First-principles data

r²SCAN predicts that SrAu3Pb [P4/nmm, no. 129] has a density of 11.72 g/cm³, a mean distance to the nearest neighbour of 2.911 Å, a lattice constant a of 6.452 Å, a lattice constant c of 6.030 Å and a mean distance from the Pb site to its 5 nearest neighbours of 2.787 Å.
HSE06 gives CsNa2TaTeSe3 [Cm, no. 8] a density of 4.267 g/cm³, a mean distance to the nearest neighbour of 2.714 Å, a lattice constant a of 9.460 Å, a lattice constant b of 10.54 Å, a lattice constant c of 7.218 Å and a β of the conventional cell of 128.4 °.
PBEsol predicts that VFeGaC [P-3m1, no. 164] has a density of 7.100 g/cm³, a mean distance to the nearest neighbour of 2.114 Å, a lattice constant a of 2.881 Å, a lattice constant c of 12.27 Å and a mean distance from the Fe site to its 3 nearest neighbours of 1.919 Å.
r²SCAN predicts that NbTi3P2 [I4mm, no. 107] has a density of 5.557 g/cm³, a mean distance to the nearest neighbour of 2.548 Å, a lattice constant a of 3.603 Å, a lattice constant c of 13.74 Å and a mean distance from the Nb site to its 5 nearest neighbours of 2.602 Å.
r²SCAN gives V2Ni [I4/mmm, no. 139] a density of 7.170 g/cm³, a mean distance to the nearest neighbour of 2.527 Å, a lattice constant a of 2.978 Å, a lattice constant c of 8.388 Å and a mean distance from the Ni site to its 8 nearest neighbours of 2.528 Å.
r²SCAN gives Rh4AuMg3 [I41/amd, no. 141] a density of 9.479 g/cm³, a mean distance to the nearest neighbour of 2.662 Å, a lattice constant a of 6.231 Å and a lattice constant c of 12.30 Å.
r²SCAN gives Mg6S4SeTe [Cm, no. 8] a density of 2.672 g/cm³, a mean distance to the nearest neighbour of 2.486 Å, a lattice constant a of 21.43 Å, a lattice constant b of 4.134 Å, a lattice constant c of 7.146 Å and a β of the conventional cell of 109.3 °.
r²SCAN predicts that RuPtNi2Ge2 [P4mm, no. 99] has a density of 11.64 g/cm³, a mean distance to the nearest neighbour of 2.394 Å, a lattice constant a of 3.592 Å, a lattice constant c of 6.178 Å and a mean distance from the Ru site to its 13 nearest neighbours of 2.822 Å.
PBEsol predicts that Pd2Pt2Ni7 [C2/m, no. 12] has a density of 12.62 g/cm³, a mean distance to the nearest neighbour of 2.523 Å, a lattice constant a of 8.133 Å, a lattice constant b of 3.662 Å, a lattice constant c of 9.284 Å and a β of the conventional cell of 105.3 °.
HSE06 predicts that ordered PbS0.5Te0.5 [R-3m, no. 166] (R-3m order with 38% unlike pairs) has a density of 7.871 g/cm³, a mean distance to the nearest neighbour of 3.079 Å, a lattice constant a of 4.407 Å and a lattice constant c of 86.42 Å.
r2SCAN+rVV10 predicts that TaW2S2Se4 [P3m1, no. 156] has a density of 8.432 g/cm³, a mean distance to the nearest neighbour of 2.506 Å, a lattice constant a of 3.357 Å, a lattice constant c of 18.74 Å and a mean distance from the W site to its 6 nearest neighbours of 2.521 Å.
r²SCAN gives Cd3SbCl3 [Pm] a density of 4.022 g/cm³, a mean distance to the nearest neighbour of 2.588 Å, a lattice constant a of 7.048 Å, a lattice constant b of 4.712 Å, a lattice constant c of 7.184 Å and a β of the conventional cell of 101.9 °.